DFT results

We ran ωB97M-V/SMD//B3LYP-D4 on the aqueous oxidation of the Ge-Ge bond of GeH3-GeH3 (a cluster model of germanium) by peracetic acid with HF (3 additional explicit water molecules, 1 M preassociated etchant, single-step oxidation) (remark: this method missed its lab check) and found that its ΔEel(separated reactants → reactant complex) is -21.9 kJ/mol and its Eel(product complex) − Eel(separated reactants) is -392.6 kJ/mol.

When Si-Ge oxidation in SiH2(OH)-GeH3 (cluster model for SiGe) by peroxyethanoic acid with added HF, aqueous (3 additional explicit water molecules, 1 M preassociated etchant, stepwise oxidation) is calculated with ωB97M-V/SMD//B3LYP-D4 (remark: this method missed its lab check), the ΔEel(separated reactants → reactant complex) is -31.2 kJ/mol, the electronic energy of the first saddle point (Si–F bond making with 5 H transfers) relative to the separated-reactant asymptote is 18.0 kJ/mol, the electronic energy of the first intermediate (adduct) relative to the separated reactants is -51.4 kJ/mol, the electronic energy of transition state 2 with respect to the isolated reactants, Si-O formation and H transfer is 9.6 kJ/mol, the ΔEel(separated reactants → adduct IM2) is 2.6 kJ/mol and the electronic energy of the third transition state relative to the separated reactants (Ge-O forms, Si-Ge breaks and O-O breaks) is 20.5 kJ/mol.

We ran ωB97M-V/SMD//B3LYP-D4 on the aqueous cleavage of the Si-Si bond of SiF3-SiH2BH3⁻ (a cluster model of boron-doped silicon) by F⁻ (associative pathway, 3 additional explicit waters, etchant concentration 1 mol/L) (remark: this method missed its lab check; continuum solvation is poor at so high a charge) and found that its ΔEel(separated reactants → reactant complex) is -24.4 kJ/mol, its E_elec rel. to isolated reactants (INT, adduct) is -62.1 kJ/mol, its electronic energy of the second transition state relative to the separated reactants (Si-O forms, Si-Si breaks and H transfer) is 60.7 kJ/mol and its Eel(product complex) − Eel(separated reactants) is -180.8 kJ/mol.

We ran ωB97M-V/SMD//B3LYP-D4 on hydrolytic cleavage of the germanium–silicon bond of the SiGe model compound Ge(SiH3)(OH)F-SiH3 by H2O in an aqueous medium (neat H₂O, associative path, 3 added explicit H₂O) (remark: this method missed its lab check) and found that its ΔEel(separated reactants → reactant complex) is -33.5 kJ/mol, its electronic energy of the first saddle point (Ge–O bond making with 2 H transfers) relative to the separated-reactant asymptote is 20.2 kJ/mol, its electronic energy of the first intermediate (adduct) relative to the separated reactants is 13.7 kJ/mol, its electronic energy of the second transition state (Ge–Si bond breaking) with respect to the isolated reactants is 111.1 kJ/mol, its electronic energy of the bond-cleaved second intermediate (new substituent at the center) measured from the reactants at infinite separation is 109.2 kJ/mol and its ΔEel for separated reactants → TS3 (2 H transferred) is 119.8 kJ/mol.

We ran ωB97M-V/SMD//B3LYP-D4 on aqueous Si–Si oxidation with ClO⁻ as the oxidant at the SiH2-Si edge unit of a Si(100) cluster model (ten-atom Si cage, dangling bonds saturated with hydrogen) (3 additional explicit water molecules, 1 M etchant, stepwise oxidation) (remark: this method missed its lab check) and found that its ΔEel(separated reactants → reactant complex) is -37.4 kJ/mol, its electronic energy of the Si–O bond-forming first transition state with respect to the separated reactants is -24.4 kJ/mol, its E_elec rel. to isolated reactants (INT, adduct) is -28.4 kJ/mol, its electronic energy of the second transition state relative to the separated reactants (Si-O forms, Si-Si breaks and O-Cl breaks) is -3.7 kJ/mol and its Eel(product complex) − Eel(separated reactants) is -485.9 kJ/mol.

When NH2O⁻ attack on the germanium model cluster Ge(GeH3)3-H in water with cleavage of the Ge–H bond (3 additional explicit water molecules, 1 M etchant, direct pathway without adduct formation) is calculated with ωB97M-V/SMD//B3LYP-D4 (remark: this method missed its lab check), the ΔEel(separated reactants → reactant complex) is -32.0 kJ/mol, the electronic energy of the transition state relative to the separated reactants (Ge-O forms, Ge-H breaks and H transfer) is 83.9 kJ/mol and the Eel(product complex) − Eel(separated reactants) is -2.8 kJ/mol.

We ran ωB97M-V/SMD//B3LYP-D4 on the aqueous cleavage of the Si-O bond of SiF3-OTi(OH)3 (a cluster model of a silicate of Ti) by HF (3 further explicit waters, etchant at 1 mol/L, associative path) (remark: this method missed its lab check; includes the metal's uptake of water; the metal may hold too few waters; forms with a further bridge, which can be much lower, were left out) and found that its ΔEel(separated reactants → reactant complex) is -77.9 kJ/mol, its electronic energy of the Si–F bond-forming first transition state with respect to the separated reactants is -65.1 kJ/mol, its electronic energy of the first intermediate (adduct) relative to the separated reactants is -103.2 kJ/mol, its Eel(TS2, 2 H transfers) − Eel(separated reactants) is -55.4 kJ/mol, its ΔEel(separated reactants → adduct IM2) is -89.9 kJ/mol and its ΔEel(TS3, Si–O formation) vs. separated reactants is -73.1 kJ/mol.

When acid hydrolysis of the In–As bond in the InAs cluster model In(OH)2(H2O)-AsH2 by aqueous H3O⁺ (hydrolysis reaction, 2 additional explicit waters, etchant concentration 1 mol/L) is calculated with ωB97M-V/SMD//B3LYP-D4 (remark: this method missed its lab check; includes the metal's uptake of water; the metal may hold too few waters), the ΔEel(separated reactants → reactant complex) is -118.1 kJ/mol, the electronic energy of the first transition state relative to the separated reactants (3 H transfers) is -0.8 kJ/mol, the electronic energy of the intermediate relative to the separated reactants (with the bond whole and no new group other than water on the metal) is -63.4 kJ/mol, the electronic energy of the second transition state (In–As bond breaking) with respect to the isolated reactants is -41.4 kJ/mol and the Eel(product complex) − Eel(separated reactants) is -52.6 kJ/mol.

When the aqueous cleavage of the Si-H bond of Si(SiH3)(OH)2-H (a cluster model of silicon) by OH⁻ with N(CH3)4⁺ (3 further explicit waters, etchant at 1 mol/L, its parts already together, associative path) is calculated with ωB97M-V/SMD//B3LYP-D4 (remark: this method missed its lab check), the ΔEel(separated reactants → reactant complex) is -85.8 kJ/mol, the E_elec rel. to isolated reactants (INT, adduct) is -71.3 kJ/mol, the relative electronic energy of TS2 (Si–H scission with H transfer, separated reactants = 0) is -38.2 kJ/mol and the Eel(product complex) − Eel(separated reactants) is -148.8 kJ/mol.

When OH⁻-induced splitting of Zr(OH)F2-OZr(OH)3 (ZrO2 model cluster) at its Zr–O bond under aqueous conditions (hydrolysis reaction, 3 additional explicit waters, etchant concentration 1 mol/L) is calculated with ωB97M-V/SMD//B3LYP-D4 (remark: this method missed its lab check; includes the metal's uptake of water; the metal may hold too few waters; forms with a further bridge, which can be much lower, were left out), the ΔEel(separated reactants → reactant complex) is -220.2 kJ/mol, the electronic energy of the Zr–O bond-breaking TS with respect to the isolated reactants is -168.5 kJ/mol and the Eel(product complex) − Eel(separated reactants) is -174.9 kJ/mol.

We ran ωB97M-V/SMD//B3LYP-D4 on HF-induced Ge-H bond rupture in the Ge(SiH3)3-H cluster of SiGe, with H3O⁺, in water (3 additional explicit water molecules, 1 M preassociated etchant, direct pathway without adduct formation) (remark: this method missed its lab check) and found that its ΔEel(separated reactants → reactant complex) is -21.0 kJ/mol, its electronic energy of the transition state with respect to the isolated reactants, Ge-F bond forming while Ge-H breaks with transfer of 3 H is 87.8 kJ/mol and its Eel(product complex) − Eel(separated reactants) is -16.6 kJ/mol.

When Si–Si bond scission by aqueous OH⁻ in Si(OH)3-Si(GeH3)3 (SiGe cluster model) (associative pathway, 3 additional explicit waters, etchant concentration 1 mol/L) is calculated with ωB97M-V/SMD//B3LYP-D4 (remark: this method missed its lab check), the ΔEel(separated reactants → reactant complex) is -101.7 kJ/mol, the electronic energy of the first transition structure (Si–O formation accompanied by H transfer) measured from the reactants at infinite separation is -47.9 kJ/mol, the electronic energy of the first intermediate (adduct) relative to the separated reactants is -81.2 kJ/mol, the ΔE‡_elec (separated reactants → TS2, Si–Si bond rupture) is -82.8 kJ/mol, the electronic energy of the bond-cleaved second intermediate (new substituent at the center) measured from the reactants at infinite separation is -132.0 kJ/mol and the electronic energy ΔE of the third TS (transfer of H) measured from the isolated reactants is -94.4 kJ/mol.

We ran ωB97M-V/SMD//B3LYP-D4 on the aqueous cleavage of the Zn-O bond of Zn(OH)(H2O)2-OSn(OH)3 (a cluster model of an oxide of In, Ga, Zn or Sn, such as IGZO or ITO) by water (hydrolysis pathway, in pure water, 3 extra water molecules treated explicitly) (remark: this method missed its lab check; includes the metal's uptake of water; the metal may hold too few waters; forms with a further bridge, which can be much lower, were left out) and found that its ΔEel(separated reactants → reactant complex) is -161.3 kJ/mol.

We ran ωB97M-V/SMD//B3LYP-D4 on the aqueous cleavage of the Zn-S bond of Zn(OH)(H2O)2-SH (a cluster model of ZnS) by HCl (3 further explicit waters, etchant at 1 mol/L, its parts already together, a path on which the metal first binds the new group) (remark: this method missed its lab check; includes the metal's uptake of water; the metal may hold too few waters) and found that its ΔEel(separated reactants → reactant complex) is -131.2 kJ/mol, its electronic energy of the Zn–Cl bond-forming first transition state with respect to the separated reactants is -122.2 kJ/mol, its electronic energy of the pre-cleavage intermediate bearing a new non-water ligand on the metal, referenced to the free reactants is -147.8 kJ/mol, its electronic energy of the second transition state (Zn–S bond breaking) with respect to the isolated reactants is -85.9 kJ/mol and its Eel(product complex) − Eel(separated reactants) is -99.4 kJ/mol.

When NH2O⁻ attack on the germanium model cluster GeH2(GeH3)-H in water with cleavage of the Ge–H bond (associative pathway, 3 additional explicit waters, etchant concentration 1 mol/L) is calculated with ωB97M-V/SMD//B3LYP-D4 (remark: this method missed its lab check), the ΔEel(separated reactants → reactant complex) is -24.0 kJ/mol, the electronic energy of the first transition structure (Ge–O formation accompanied by H transfer) measured from the reactants at infinite separation is 39.2 kJ/mol, the electronic energy of the first intermediate (adduct) relative to the separated reactants is 23.5 kJ/mol, the electronic energy of the bond-cleaved second intermediate (new substituent at the center) measured from the reactants at infinite separation is 69.5 kJ/mol, the electronic energy ΔE of the third TS (transfer of H) measured from the isolated reactants is 82.6 kJ/mol and the Eel(product complex) − Eel(separated reactants) is -10.3 kJ/mol.

We ran ωB97M-V/SMD//B3LYP-D4 on the aqueous cleavage of the Ti-N bond of Ti(NH2)3-NHTi(NH2)3 (a cluster model of a nitrogen-rich nitride of Ti) by HO2⁻ (keeping its O-O bond) (3 additional explicit H₂O, etchant at 1 mol L⁻¹, path starting with binding of the new group at the metal center) (remark: this method missed its lab check; includes the metal's uptake of water; the metal may hold too few waters; forms with a further bridge, which can be much lower, were left out) and found that its ΔEel(separated reactants → reactant complex) is -402.8 kJ/mol, its electronic energy of the first transition structure (Ti–O formation accompanied by H transfer) measured from the reactants at infinite separation is -389.0 kJ/mol, its ΔEel(INT1, bond intact, new non-aqua ligand on the metal) vs. separated reactants is -419.9 kJ/mol, its electronic energy ΔE of the second TS (transfer of H) measured from the separated reactants is -412.0 kJ/mol, its electronic energy, with respect to the isolated reactants, of the second intermediate with the bond unbroken and a new group other than H2O bound to the metal centre is -440.8 kJ/mol and its electronic energy ΔE of the third TS (transfer of H) measured from the isolated reactants is -434.8 kJ/mol.

We ran ωB97M-V/SMD//B3LYP-D4 on acid hydrolysis of the Al–N bond in the AlN cluster model Al(OH)F(H2O)-NHAl(OH)2(H2O) by aqueous H3O⁺ (hydrolysis reaction, 3 additional explicit waters, etchant concentration 1 mol/L) (remark: this method missed its lab check; includes the metal's uptake of water; the metal may hold too few waters; forms with a further bridge, which can be much lower, were left out) and found that its ΔEel(separated reactants → reactant complex) is -133.5 kJ/mol, its electronic energy of the transition state relative to the separated reactants (Al-N breaks and H transfer) is -56.3 kJ/mol and its Eel(product complex) − Eel(separated reactants) is -179.9 kJ/mol.

We ran ωB97M-V/SMD//B3LYP-D4 on Si-C bond oxidation of SiF3-CH2SiH3 (cluster model for SiC or SiCO) by aqueous H2SO5 (3 additional explicit water molecules, 1 M preassociated etchant, stepwise oxidation) (remark: this method missed its lab check) and found that its ΔEel(separated reactants → reactant complex) is -20.7 kJ/mol, its electronic energy of the first transition structure (Si–O formation accompanied by H transfer) measured from the reactants at infinite separation is 10.7 kJ/mol, its E_elec rel. to isolated reactants (INT, adduct) is 11.1 kJ/mol and its Eel(product complex) − Eel(separated reactants) is -364.2 kJ/mol.

We ran ωB97M-V/SMD//B3LYP-D4 on the aqueous cleavage of the Ge-O bond of Ge(GeH3)3-OH (a cluster model of germanium) by OH⁻ (3 further explicit waters, etchant at 1 mol/L, associative path) (remark: this method missed its lab check) and found that its ΔEel(separated reactants → reactant complex) is -54.0 kJ/mol, its E_elec rel. to isolated reactants (INT, adduct) is -36.1 kJ/mol, its electronic energy of the second transition state (Ge–O bond breaking with hydrogen transfer) with respect to the isolated reactants is -24.3 kJ/mol and its Eel(product complex) − Eel(separated reactants) is -54.1 kJ/mol.

We ran ωB97M-V/SMD//B3LYP-D4 on the aqueous cleavage of the Ga-P bond of Ga(OH)2(H2O)-PH2 (a cluster model of GaP) by H3PO4 (4 further explicit waters, etchant at 1 mol/L, a path on which the metal first binds the new group) (remark: this method missed its lab check; includes the metal's uptake of water; the metal may hold too few waters) and found that its ΔEel(separated reactants → reactant complex) is -102.2 kJ/mol, its electronic energy of the Ga–O bond-forming first transition state with respect to the separated reactants is -71.1 kJ/mol, its ΔEel(INT1, bond intact, new non-aqua ligand on the metal) vs. separated reactants is -111.0 kJ/mol, its electronic energy ΔE of the second TS (transfer of H) measured from the separated reactants is -40.6 kJ/mol, its electronic energy, with respect to the isolated reactants, of the second intermediate with the bond unbroken and a new group other than H2O bound to the metal centre is -85.1 kJ/mol and its TS3 electronic energy (Ga-P bond breaks, vs. free reactants) is -85.3 kJ/mol.

We ran ωB97M-V/SMD//B3LYP-D4 on water-induced Si–H scission in SiH2(OH)-H under aqueous conditions (neat H₂O, associative path, 3 added explicit H₂O) (remark: this method missed its lab check) and found that its ΔEel(separated reactants → reactant complex) is -21.4 kJ/mol, its electronic energy of the first saddle point (Si–O bond making with 2 H transfers) relative to the separated-reactant asymptote is 50.2 kJ/mol, its E_elec rel. to isolated reactants (INT, adduct) is 49.5 kJ/mol, its relative electronic energy of TS2 (Si–H scission with H transfer, separated reactants = 0) is 64.6 kJ/mol and its Eel(product complex) − Eel(separated reactants) is -89.7 kJ/mol.

We ran ωB97M-V/SMD//B3LYP-D4 on the aqueous cleavage of the Si-C bond of SiF3-CH=CH2 (a cluster model of a low-k film, as made or after a plasma) by HF (associative pathway, 3 additional explicit waters, etchant concentration 1 mol/L) (remark: this method missed its lab check) and found that its ΔEel(separated reactants → reactant complex) is -16.8 kJ/mol, its electronic energy of the first transition structure (Si–F formation accompanied by H transfer) measured from the reactants at infinite separation is -11.8 kJ/mol, its E_elec rel. to isolated reactants (INT, adduct) is -46.0 kJ/mol, its ΔEel(TS2, Si–C cleavage + 2 H transfers) vs. separated reactants is 57.6 kJ/mol and its Eel(product complex) − Eel(separated reactants) is -121.8 kJ/mol.

When the aqueous oxidation of the Ge-H bond of GeH(SiH3)2-H (a cluster model of SiGe) by H2O2 with HCl (3 further explicit waters, etchant at 1 mol/L, its parts already together, one-step oxidation) is calculated with ωB97M-V/SMD//B3LYP-D4 (remark: this method missed its lab check), the ΔEel(separated reactants → reactant complex) is -17.7 kJ/mol, the electronic energy of the transition state relative to the separated reactants (Ge-O forms, H-O forms, Ge-H breaks and O-O breaks) is 88.9 kJ/mol and the Eel(product complex) − Eel(separated reactants) is -416.0 kJ/mol.

We ran ωB97M-V/SMD//B3LYP-D4 on the SiF3-OAl(OH)3⁻ Si-O bond cleaved by HF2⁻ in water (cluster model of Al silicate) (associative pathway, 3 additional explicit waters, etchant concentration 1 mol/L) (remark: this method missed its lab check; continuum solvation is poor at so high a charge; includes the metal's uptake of water; the metal may hold too few waters; forms with a further bridge, which can be much lower, were left out) and found that its ΔEel(separated reactants → reactant complex) is -52.5 kJ/mol, its electronic energy of the Si–F bond-forming first transition state with respect to the separated reactants is -45.6 kJ/mol, its electronic energy of the first intermediate (adduct) relative to the separated reactants is -79.1 kJ/mol, its electronic energy of transition state 2 with respect to the isolated reactants, Si-O formation and H transfer is -52.6 kJ/mol, its ΔEel(separated reactants → adduct IM2) is -97.0 kJ/mol and its electronic energy ΔE of the third TS (transfer of H) measured from the isolated reactants is -68.4 kJ/mol.

We ran ωB97M-V/SMD//B3LYP-D4 on the aqueous cleavage of the Si-C bond of Si(OH)3-CH3 (a cluster model of a low-k organosilicate) by water (6 further explicit waters, in pure water, dissociative path) (remark: this method missed its lab check) and found that its ΔEel(separated reactants → reactant complex) is -50.4 kJ/mol, its electronic energy of the first transition state relative to the separated reactants (Si-C breaks and 3 H transfers) is 146.6 kJ/mol, its electronic energy of the intermediate relative to the separated reactants (with the bond broken and nothing in its place) is 83.8 kJ/mol and its Eel(product complex) − Eel(separated reactants) is -128.6 kJ/mol.

We ran ωB97M-V/SMD//B3LYP-D4 on aqueous-phase Si–O bond scission in the SiO2 cluster model Si(OSiH3)2F-OSiH3 by CH3COOH (associative pathway, 3 additional explicit waters, etchant concentration 1 mol/L) (remark: this method missed its lab check) and found that its ΔEel(separated reactants → reactant complex) is -41.9 kJ/mol, its electronic energy of the Si–O bond-forming first transition state with respect to the separated reactants is -18.0 kJ/mol, its E_elec rel. to isolated reactants (INT, adduct) is -21.9 kJ/mol, its electronic energy of the second transition state (Si–O bond breaking with hydrogen transfer) with respect to the isolated reactants is 12.6 kJ/mol and its Eel(product complex) − Eel(separated reactants) is -2.5 kJ/mol.

We ran ωB97M-V/SMD//B3LYP-D4 on the aqueous cleavage of the Si-H bond of Si(OH)3-H by HF with H3O⁺ (3 further explicit waters, etchant at 1 mol/L, its parts already together, associative path) (remark: this method missed its lab check) and found that its ΔEel(separated reactants → reactant complex) is -43.0 kJ/mol, its electronic energy of the first transition structure (Si–F formation accompanied by H transfer) measured from the reactants at infinite separation is -11.7 kJ/mol, its E_elec rel. to isolated reactants (INT, adduct) is -28.2 kJ/mol, its relative electronic energy of TS2 (Si–H scission with H transfer, separated reactants = 0) is 5.4 kJ/mol and its Eel(product complex) − Eel(separated reactants) is -128.2 kJ/mol.

We ran ωB97M-V/SMD//B3LYP-D4 on aqueous Ge–Si hydrolysis (cluster: GeH(SiH3)(OH)-SiH3, model for: SiGe, reagent: H2O, assisting species: H3PO4) (3 additional explicit water molecules, 1 M etchant, direct pathway without adduct formation) (remark: this method missed its lab check) and found that its ΔEel(separated reactants → reactant complex) is -40.1 kJ/mol, its electronic energy of the first transition state relative to the separated reactants (Ge-O forms, Ge-Si breaks and H transfer) is 114.9 kJ/mol, its electronic energy of the first intermediate relative to the separated reactants (with the bond broken and a new group on the center) is 118.7 kJ/mol, its electronic energy ΔE of the second TS (transfer of H) measured from the separated reactants is 117.3 kJ/mol, its electronic energy of the bond-cleaved second intermediate (new substituent at the center) measured from the reactants at infinite separation is 114.2 kJ/mol and its ΔEel for separated reactants → TS3 (2 H transferred) is 119.0 kJ/mol.

We ran ωB97M-V/SMD//B3LYP-D4 on Si-Si oxidation in SiHF2-SiH3 (Si cluster model) by aqueous H2O2 + NH3 (3 additional explicit water molecules, 1 M preassociated etchant, stepwise oxidation) (remark: this method missed its lab check) and found that its ΔEel(separated reactants → reactant complex) is -32.5 kJ/mol, its electronic energy of the first transition structure (Si–O formation accompanied by H transfer) measured from the reactants at infinite separation is -19.3 kJ/mol, its E_elec rel. to isolated reactants (INT, adduct) is -84.4 kJ/mol, its SCF energy of TS2 relative to the separated reactants, Si-O bond making, Si-Si and O-O bond rupture with H transfer is -41.2 kJ/mol and its Eel(product complex) − Eel(separated reactants) is -645.3 kJ/mol.